NaSrAsTe₃ (P1, #1) / at 0 K, r2SCAN+rVV10 / maximum clamped Pockels coefficient r^S 20.83 pm/V / maximum clamped electro-optic figure of merit n³r 395.5 pm/V / clamped n³r/ε in the optimal direction (ε parallel to the applied field) 34.55 pm/V
YAlO3 (R-3c) / at 0 K, the Pockels tensor / maximum clamped Pockels coefficient r^S 0.00 pm/V / max. n³r^S/ε (ε parallel to the field) 0.00 pm/V / clamped n³r along the optimal direction 0.0 pm/V